Calculated properties

Crystal	Symmetry	Method	Result
Zr4Zn2O	C2/m	DFT (r2SCAN)	second-largest principal plasma energy ħω_p as a fraction of the largest 0.58; solar absorptivity of a planar surface 46 %; visible light transmittance of a film 10 nm thick 25 %; quasi-static Q_LSPR (−ε1/ε2) at 633 nm 0.00; reflectance (633 nm) 52 %; 633 nm reflectivity contrast between light polarizations 3 points
TaMo5	#12	r²SCAN+rVV10	second-largest principal plasma energy ħω_p as a fraction of the largest 0.99; solar absorptivity of a planar surface 34 %; visible light transmittance of a film 10 nm thick 15 %; quasi-static Q_LSPR (−ε1/ε2) at 1550 nm 1.67; reflectance (1550 nm) 88 %; 1550 nm reflectivity contrast between light polarizations 2 points